Crystal, Symmetry, System, Method, Remark, Result, experimental value
B2 NiAl(211) surface, -, spin-restricted, r2SCAN, -, surface energy 2.07 J/m2, -
orthorhombic Y2Mo3O12, Pbcn, vanadium-on-Y substitution, the study of a defect in HSE06 (with r2SCAN's lattice and size correction), -, "defect's donor level by HSE06, below the conduction-band bottom 3.14 eV; defect's acceptor level by HSE06, above the valence-band top 4.28 eV; defect's deepest level by HSE06, from the nearer band edge 2.43 eV", -
anatase TiO2, I41/amd, -, r2SCAN+U+rVV10, -, density 3.88 g/cm³; energy above competing phases 10 meV/atom, "density 3.84 g/cm³ (anatase, theoretical density)"
MgIn2SnAs4, I-42m, I interstitial (I_i), a hydrogen-like model (on r2SCAN+rVV10's band mass), a hydrogen-like estimate, "defect's donor level, below the conduction-band bottom 0.01 eV; defect's deepest level, from the nearer band edge 0.01 eV", -
HfTi12Sn3O32(21-1) surface, C2, -, r2SCAN, -, surface energy 1.25 J/m2, -
Ag3AsSe4, I-42m, "temperature: 300, bands: hse06, doping: 20", "Boltzmann transport with scattering in proportion to the density of states (r2SCAN's bands fitted to HSE06's, with spin-orbit coupling)", -, "Seebeck coefficient with 10²⁰ electrons per cm³ at 300 K, with scattering in proportion to the density of states 62 μV/K; Seebeck coefficient with 10²⁰ holes per cm³ at 300 K, with scattering in proportion to the density of states 88 μV/K", -
weberite-type Na2MgCrF7, -, -, r2SCAN+U, -, bulk modulus 66 GPa, -
Ba2W2N5, C2/m, -, HSE06+D3, -, volume 16.2 Å³/atom, -
Cs2Cu2TiSe4, P4_2/mcm, -, HSE06, -, calculated band gap 2.23 eV, -
CaPb3, Pm-3m, -, r2SCAN, -, magnetic moment 0.00 μB/atom, -
Ge2BP(112) surface, I-42d, -, r2SCAN, -, surface energy 1.31 J/m2, -
Zn(IO3)(OH), Cc, -, HSE06, -, calculated least direct gap 5.21 eV, -
rock-salt PbTe, Fm-3m, -, r2SCAN, -, shear modulus 26 GPa; Young's modulus 65 GPa, "shear modulus 22 GPa (cubic, 293 K, polycrystal average from single-crystal data), Young's modulus 54.1 GPa (300 K, from measured sound speeds, ultrasonic pulse-echo)"
ZrPdZn(11-23) surface, P6_3/mmc, -, r2SCAN, -, work function 3.82 eV, -
MnRhGe, Ima2, -, r2SCAN, -, shear modulus 64 GPa; Young's modulus 168 GPa, -
ordered Ge0.25Si0.75O2, P3_221, -, r2SCAN, -, shear modulus 39 GPa; Young's modulus 90 GPa, -